Simulation summary

PtS (P42/mmc) by GGA-PBEsol => energy of formation -0.5 eV/atom; vs experiment: formation enthalpy -20.18 kcal/mol (298 K)
B2 Hf2 W1 (#127), in the unit cell of Ta2WB2 by GGA-PBEsol => phonon-limited resistivity at 300 K 11 μΩ cm
Ga1 Mg3 N3 (#123) by GGA-PBEsol => density of states within about 0.2 eV of the Fermi level 0.304 states/eV per atom, shear modulus (Hill average) 50.67 GPa, Young's modulus (Hill average) 130.9 GPa, elastic constant C11 191.8 GPa, elastic constant C12 63.58 GPa, elastic constant C13 45.77 GPa
Pt1 Te1 (#194) by r²SCAN => density of states within about 0.2 eV of the Fermi level 0.554 states/eV per atom, mean Fermi velocity 6.442 10⁵ m/s